First-principles data

* loss of one I atom from adsorbed SiHI to the Co/Si-terminated CoSi₂(110) surface, leaving SiH* and I*: rev-vdW-DF2 (remark: not checked against measurements) reaction energy for separately adsorbed reactants and products -0.66 eV
* a single Ni adatom at a B step (with a triangular microfacet) of Zr(0001): transition-state theory on r²SCAN+rVV10 with PBEsol's prefactor (remark: this method missed its lab check on barriers; the adatom is metastable, as it's lower once it enters or rearranges the surface; the slab's magnetism may be an artefact) per-path rate constant for interlayer hopping down the step at 25 °C 5.8e-11 s⁻¹, per-path rate constant for interlayer hopping down the step at 100 °C 2.1e-06 s⁻¹, per-path rate constant for interlayer hopping down the step at 250 °C 0.35 s⁻¹, per-path rate constant for interlayer hopping down the step at 400 °C 270 s⁻¹
* Ni₂Si (Pnma), Ir interstitial migration, lattice constants ordered as b < a < c: PBEsol on r²SCAN geometries (remark: not checked against measurements; the whole cell distorts, so it may depend on the cell's size) diffusion barrier along [010] 1.90 eV, barrier to long-range 3D migration 1.99 eV, solution energy at the highest saddle point, relative to bulk Ir 5.06 eV
* bixbyite In2O3 (Ia-3), Mn on In's site, on the In site with 6 O neighbours at a mean 2.19 Å, net spin 3 μB at charge +1 and 4 μB at charge 0, in a metastable form at charge +1: HISS (remark: such barriers missed their lab check, and real ones can be far lower) electron capture barrier from Marcus theory (initial charge state +1) 0.06 eV
* Al-substituted ZnSe (F-43m, Zn-site dopant fraction 6.25%, dopant concentration 1.4×10²¹ cm⁻³), periodic neutral impurities, r2SCAN lattice of the undoped host, spin-orbit coupling neglected: LAK on r²SCAN geometries (remark: the same calculation in HSE06 missed its lab check) band-filling shift of the absorption edge for as many electrons in the rigid bands of the dopant-free host 1.385 eV, optical mass m_opt of the unperturbed host bands filled to the same electron concentration 0.412 m₀, unscreened plasma energy of the undoped host in the rigid-band approximation at the same electron concentration 2.14 eV
* a-Ga-Zn-O (cation ratio Ga:Zn = 1:5), O atom (neighbours Zn at 1.93 Å (which has 4 O), Zn at 1.94 Å (4 O), Zn at 1.95 Å (4 O), Zn at 1.97 Å (4 O)), melt-quench model no. 7, without defects: HSE06 ΔSCF on r²SCAN geometries (remark: not checked against measurements; a learned potential made the glass) O 1s XPS binding energy shift vs. the mean over O atoms in the defect-free film -0.03 eV
* intermediate of the gas-phase ligand exchange YCp3 + Al(CH3)3 → Y(CH3)Cp2 + Al(CH3)2Cp, singlet state, after bond formation but before bond cleavage: ωB97M-V//ωB97X-D3(BJ) (remark: not checked against measurements) relative enthalpy at 298 K (vs. separated reactants) -32.6 kJ/mol
* hydroxylated hexagonal La2O3(0001), with 10.0 OH per nm², reaction O-H* + LaCp3 → O-La(C5H5)2* + CpH (first ligand exchange), 1.20 nm² cell: ωB97M-V//r²SCAN+rVV10 (remark: not checked against measurements) binding energy before reaction (negative if bound) -2.17 eV, E(separated products) − E(separated reactants) -0.86 eV, energy of the separated products relative to the separated reactants, at the best site found -1.22 eV, energy of the adsorbed products relative to the separated reactants, before desorption -1.57 eV, product desorption energy 0.71 eV
* clean Si(001)-2×1, band of the antisymmetric Si-Cl stretch of Cl bonded to Si (2 modes per cell) at the reacting site after the step SiHCl3(g) → SiCl3* + H* (at the two atoms of one dimer (bare Si and bare Ge)), 2.4 nm² cell: r²SCAN+rVV10 (remark: the product may have lower forms) average length of the stretching bonds 2.046 Å, longitudinal Cartesian force constant between the bonded atoms 14.7 eV/Å²
* HfSiO4 (I41/amd), Si on Hf's site next to Si on Hf's site, in its lowest form at each charge: r2SCAN meta-GGA (remark: not checked against measurements) minimum principal component of the elastic dipole tensor for q = 0 (positive = expansive) -45.3 eV, intermediate eigenvalue of the elastic dipole tensor in charge state 0 (positive for lattice expansion) -10.8 eV, maximum eigenvalue of the elastic dipole tensor Pij for q = 0 (positive = expansive) 4.5 eV
* Ru (Fm-3m), tensile loading in the [221] direction, uniaxial stress state: r2SCAN meta-GGA (remark: past the first instability in r2SCAN) minimum acoustic wave modulus ρv_min² (5% strain in tension) 107.4 GPa, minimum acoustic wave modulus ρv_min² (7.5% strain in tension) 101.4 GPa, minimum acoustic wave modulus ρv_min² (12.5% strain in tension) 41.0 GPa
* surface reaction CHC_ads → C2_ads + H_ads on single-crystal Rh(100): RPBE//rev-vdW-DF2 reaction barrier measured from the adsorbed reactant 1.55 eV
* a-In-Ga-O (cation ratio In:Ga = 1:1), O atom (bonded to 1 In and 2 Ga; 3.15 Å from the defect) at an O vacancy (charge +2; the missing O was bonded to 2 In and 1 Ga; nearest metals In at 2.1 Å, In at 2.7 Å, Ga at 3.0 Å, Ga at 3.0 Å and Ga at 3.2 Å): r2SCAN meta-GGA (remark: such values missed their lab check; a learned potential made the glass; includes a lasting rearrangement of the glass) ¹⁷O NMR quadrupolar coupling parameter C_Q -4.90 MHz, EFG asymmetry parameter η 0.84
* amorphous In-Ga-Zn oxide (In:Ga:Zn = 2:1:2), In atom (with a share of the trapped electrons; neighbours O at 2.20, 2.21, 2.28, 2.36 and 2.38 Å; nearest metal In at 2.85 Å; 2.12 Å from the defect) at an O vacancy holding one H (charge -1; as H on metal; the missing O was bonded to 2 In and 2 Zn; nearest metals In at 2.0 Å, Zn at 2.0 Å, In at 2.1 Å, Zn at 2.3 Å and Ga at 3.4 Å): LAK on r²SCAN geometries (remark: such values missed their lab check, which had only other elements; a learned potential made the glass; it may ionize in a larger cell; metals trap two of the electrons, and in HSE06 such forms are almost never as stable as charge +1) ¹¹⁵In quadrupole coupling C_Q (eQV_zz/h) -259 MHz, EFG asymmetry parameter η 0.77
* (001)-oriented polar orthorhombic Hf₀.₅Zr₀.₅O₂ (space group Pca2_1) between short-circuited oxygen-terminated RuO₂(100) electrodes, 8 cation planes thick, ordered alloy, rutile RuO2 strained to fit the film, abrupt single-domain model, polarization counted from cubic fluorite, with 1/2 N added for each outermost cation at its top interface: r²SCAN+rVV10 (remark: not checked against measurements; sensitive to spin; such voltages were far off in lab checks, mostly with the wrong sign) built-in potential at zero displacement field (top minus bottom electron barrier) 0.65 V
* alpha-quartz SiO₂, Si-site vacancy paired with the H interstitial (V_Si–Hᵢ), m = 1 μB (q = 0) and 0 μB (q = -1), metastable geometry for q = 0 and -1: HISS + one-dimensional multiphonon theory with HSE06 coupling (remark: from an extrapolated curve; other routes probably dominate; such values missed their lab check badly, and real capture can be far faster) hole-capture cross section of the -1 charge state at 300 K, direct multiphonon process 2.4e-19 cm²
* 4H-SiC, substitutional Ti on the Si site paired with the N interstitial (Ti_Si–Nᵢ), polytype: 4H, site: Si (k), charge: +2, electron spin: 1/2, symmetry: ~Cs: DD-PBE0 on HSE06 geometries sum of C atomic spin populations 0.34 electrons, sum of N atomic spin populations 0.49 electrons, sum of Si atomic spin populations 0.17 electrons, sum of Ti atomic spin populations 0.00 electrons
* an O vacancy with 2 N in place of 2 O beside it near the interface of amorphous HfO2 on monolayer WS2, 1.1 Å into the amorphous HfO2 from interface 1: r²SCAN+rVV10 (remark: one site in one model; shallow levels aren't counted; involves a charge at which two N have bonded as N2 or its anion; the defect moves or rebonds away from this site; includes a wider rearrangement of the stack) charge state of lowest formation energy for EF at the WS₂ monolayer VBM 6 e, energetically favored charge state for a Fermi energy at the bottom of the conduction band of single-layer WS₂ 0.00 e
* elementary step CH₃F* → CH₃* + F* on D0₂₃-type ZrAl₃(110) with Al termination: harmonic transition-state theory on rev-vdW-DF2 (remark: this method missed its lab check on barriers) log₁₀ of the forward rate constant kf (s⁻¹) at 200 °C 8.7, log₁₀ of the forward rate constant kf (s⁻¹) at 300 °C 9.4, log₁₀ of the forward rate constant kf (s⁻¹) at 400 °C 10.0, log10 of the reverse rate constant in s⁻¹ at 300 °C, per site at unit coverages -12.0, log10 of the fraction of gas-phase collisions with the surface that lead to reaction at 300 °C -2.9
* InP, substitutional Be on the In site paired with substitutional Sn on the In site (BeIn–SnIn), charge 0, Cs symmetry, local vibrational mode: the 5th highest of 6, in a phonon gap: r2SCAN meta-GGA greater of the fractional contributions to the mode kinetic energy from the 2 P neighbours 2.26 Å away from the Be of the defect 0.29, fraction of the mode's kinetic energy on a P atom 2.26 Å from the defect's Be atom (smaller fraction of 2 such atoms) 0.25, mode kinetic energy fraction on the defect Be 0.12, kinetic energy fraction of the mode localized on a P neighbor at 2.28 Å from the defect Be 0.05, kinetic energy fraction of the mode localized on a P neighbor at 2.32 Å from the defect Be 0.04
* monoclinic ZrO₂, substitutional Ge on the Zr site paired with substitutional La on the Zr site (GeZr–LaZr), minimum-energy configuration at every charge state: DD-r²SCAN (remark: the pair may not be bound; its two charges lie on unlike sites or axes; not checked against measurements) transition level ε(-1/-3) measured from the VBM 4.72 eV, pressure coefficient of the (-1/-3) charge transition level with respect to the valence band edge 65 meV/GPa, rate of change with pressure of EC − ET for the (-1/-3) level -63 meV/GPa
* the reaction CH2C(CH)O* → CH2C(C)O* + H* on Al/Cu-terminated η2-CuAl(001) (axes b < c < a): rev-vdW-DF2 C-H bond length in the transition state (breaking bond) 1.98 Å, imaginary frequency of the transition state (magnitude, rigid slab) 661 cm⁻¹, net atomic Bader charges summed over the adsorbate in the transition state -2.32 e, ZPVE correction to the forward barrier height -0.15 eV
* a-In–Ga–Zn–O with cation ratio In:Ga:Zn = 2:3:1, O atom (bonded to 1 In, 1 Ga and 1 Zn; 3.43 Å from the defect) at an O vacancy (charge 0; the missing O was bonded to 1 In and 2 Ga; nearest metals In at 1.3 Å, Ga at 1.8 Å, Ga at 2.4 Å, In at 3.3 Å and Zn at 3.5 Å): r2SCAN meta-GGA (remark: not checked against measurements; a learned potential made the glass; with the core hole its sign may differ) ΔEB(O 1s, initial state) with respect to the pristine-film O average -0.05 eV, O 1s BE shift (initial state only, same atom, defective minus pristine) 0.05 eV
* wz-ZnO with a cation-site Be concentration of 8.33%, (0001) layer, +2% biaxial strain, one quasi-random Zn₄₄Be₄O₄₈ structure, lowest polarization-inversion path found with no constraint on the path, 48 formula units: r²SCAN+rVV10 average volume per cation in the transition-state structure 23.01 Å³, saddle-point c/a ratio 1.560, calculated E_gap (at the transition state) 1.48 eV
* the reaction CH3OH* + F* → CH3O* + HF* on Ir(211) precovered with 12.8 F per nm², 1.09 nm² cell: r²SCAN+rVV10//rev-vdW-DF2 (remark: the same calculation in rev-vdW-DF2 missed its lab check on clean surfaces' barriers; the layer rearranges into a higher form than its reference, and a lower one may exist; an adsorbed state may be short-lived) activation energy of the reverse reaction from the separately adsorbed products 0.39 eV
* bilayer of H-WSeTe (Te-W-Se from the bottom) on H-WSeTe (Se-W-Te from the bottom) with its upper layer shifted 5/12 of the cell's long diagonal from AbA AbA stacking, sites lettered from the bottom, anions in capitals, AbA BcB is at 1/3: r²SCAN+rVV10 (remark: not checked against measurements) energy difference ΔE with respect to the AbA BcB stacking order 8.04 meV per unit cell, distance from the top atomic plane of the lower layer to the bottom atomic plane of the upper layer 3.746 Å, change in electrostatic potential from the bottom vacuum to the top vacuum -18.1 mV
* Pd₂Al₃ (P-3m1), O interstitial paired with an Al-site vacancy (Oᵢ–V_Al), Al(1a) vacancy: DFT (PBEsol) (remark: not checked against measurements; a lower pair with a displaced host atom isn't counted; only metastable, as the same atoms are lower as a pair) E_f − E_f,min for O sites, Pd-rich limit bounded by zero native defect formation energy 2.38 eV, E_f − E_f,min for O sites, Al-rich limit bounded by zero native defect formation energy 3.48 eV, ΔEf relative to the most stable O site (midpoint chemical potentials) 2.72 eV
* Ge-Si bond breaking by H2O, with assistance from NH₃, in the water-solvated GeH(SiH₃)₂-SiH₃ cluster model of SiGe, direct reaction in 1 M etchant without forming an adduct, 3 extra explicit solvent waters: ωB97M-V/SMD//B3LYP-D4 (remark: this method missed its lab check; ωB97M-V's barriers for Ge and SiGe are far above those from measured etch rates) gas-phase ΔEel part of the activation Gibbs energy at 25 °C 139.8 kJ/mol, continuum solvation term of the activation Gibbs energy ΔG‡ at 25 °C -23.9 kJ/mol, ZPE correction to the activation free energy at 25 °C 6.3 kJ/mol, thermal enthalpy contribution to the Gibbs free energy of activation at 25 °C -1.4 kJ/mol, entropic component of the activation free energy (−TΔS, 25 °C) 57.4 kJ/mol
* gas-phase dissociative ionization e⁻ + InMe3(NCMe) → InMe2(NCMe) + CH3⁺ + 2 e⁻, NCMe: acetonitrile: CCSD(T)//ωB97X-D3(BJ) (remark: not checked against measurements) 0 K thermochemical limit for the reaction 12.64 eV
* NiAl(110) with 1.1 Br per nm² on its terrace, etch step *Ni + *Br → NiBr(g) (the Ni is an adatom, and takes Br from the terrace), A = 0.92 nm² per surface cell: r²SCAN+rVV10 (remark: not checked against measurements; another form of the site takes a further ligand with no barrier; the open-shell product is less sure) ΔEr for forming the separated products 3.20 eV
* gaseous SiCl2(SMe2), name: dichloro(dimethyl sulfide)silicon: G0W0@ωB97X-D3(BJ)//ωB97X-D3(BJ) EB of occupied level 7 (numbered from the HOMO, degenerate levels grouped) 12.8 eV, EB of occupied level 8 (numbered from the HOMO, degenerate levels grouped) 13.4 eV, EB of occupied level 9 (numbered from the HOMO, degenerate levels grouped) 14.0 eV, EB of occupied level 10 (numbered from the HOMO, degenerate levels grouped) 15.4 eV, EB of occupied level 11 (numbered from the HOMO, degenerate levels grouped) 15.8 eV, EB of occupied level 12 (numbered from the HOMO, degenerate levels grouped) 15.8 eV
* fluorite CaF₂, substitutional Y on the Ca site paired with a F interstitial (Y_Ca–Fᵢ), minimum-energy configuration at every charge state: DD-r²SCAN (remark: not checked against measurements) transition level ε(+1/0) measured from the VBM 3.49 eV, pressure coefficient of the (+1/0) charge transition level with respect to the valence band edge -17 meV/GPa, rate of change with pressure of EC − ET for the (+1/0) level 88 meV/GPa